Computed values

Pb₂Gd₂O₇ pyrochlore by r²SCAN -> bulk modulus B 157 GPa
Hf₅PdGe₂ (Cmcm) by r²SCAN -> bulk modulus B 139 GPa
K₂HfTe₃ (C2/m) by r2SCAN+rVV10 -> bulk modulus B 28 GPa
Hf₂Zr₂NbC₄N (P6₃/mmc) by r²SCAN -> bulk modulus B 256 GPa
Ru4ZnAl2Sn (P4/mmm) by r2SCAN+rVV10 -> bulk modulus B 218 GPa
magnesium metavanadate (P-3) by r²SCAN -> bulk modulus B 127 GPa
MgNiPt₄Zn₄ (P-1) by r²SCAN -> bulk modulus B 175 GPa
KCu₃S₂ (C2/m) by r²SCAN -> bulk modulus B 50 GPa